Calculated properties

HSE06 gives N_O near the interface of an a-SiO₂ layer on a-InGaZnO₄ (model #2) (1.5 Å from interface 1 on the amorphous InGaZnO₄ side) (remark: one site in one model; one charge is only metastable; the glass itself may hold the carrier; this method missed its lab check) an E_t − E_v (0/-1), a-InGaZnO₄ of 2.78 eV.

HSE06 predicts that missing O atom near the interface of amorphous Al₂O₃ with amorphous InGaZnO₄ (0.2 Å from interface 1 on the amorphous InGaZnO₄ side) (remark: one site in one model; a metastable level; the glass itself may hold the carrier; this method missed its lab check) has an E_t − E_v (+1/0), a-InGaZnO₄ of 2.12 eV.